Computed values

| compound | space group | theory | remark | result |
|---|---|---|---|---|
| monoclinic cesium metaarsenite | Cc, no. 9 | r2SCAN+rVV10 | - | crystal density 4.55 g/cm^3; ΔE vs. competing phases 12 meV/atom; E_coh 4.04 eV per atom |
| monoclinic N₂₁Si₁₇ | C2/m, no. 12 | r2SCAN | or more | effective electron mass m_n* in the direction of largest mass 50 m_e; hole effective mass in the heaviest direction 50 m_e |
| tetragonal Li₂PtSi | P4/nmm, no. 129 | r2SCAN | - | ΔH_f -0.57 eV per atom |
| cubic ordered LiHg₀.₅Zn₀.₅ | Fm-3m, no. 225 | r2SCAN+rVV10 | - | hyperbolic bandwidth 0.00 eV; C* value in CIELAB colour space 3; lightness L* 92; color coordinate a* -2; CIELAB b* -3; plasma energy (minimum over polarisation directions) 8.54 eV |